| Compound | Method | Result |
|---|---|---|
| orthorhombic MgGeN$_{2}$(010)/4H SiC(11$\bar{2}$0) stack | r2SCAN+rVV10 with HSE06 band edges | band offset VBM(MgGeN$_{2}$) − VBM(SiC) -1.73 eV; band offset CBM(MgGeN$_{2}$) − CBM(SiC) -0.711 eV |
| cubic MgO(100)/rhombohedral RbLuSe$_{2}$(0001) stack | r2SCAN+rVV10 with HSE06 band edges | band offset VBM(MgO) − VBM(RbLuSe$_{2}$) -4.40 eV; band offset CBM(MgO) − CBM(RbLuSe$_{2}$) -0.365 eV |